First-principles data

[r2SCAN] zinc blende GaAs, nitrogen-for-arsenic substitution next to a gallium-on-arsenic antisite defect, q = -1, point group Cs (remark: the cell may be too small): average distance between the defect N and its 4 neighbouring Ga atoms in a supercell of 64 lattice sites sampled at a single k-point = 2.070 Å, total spin moment m_spin = 1 μB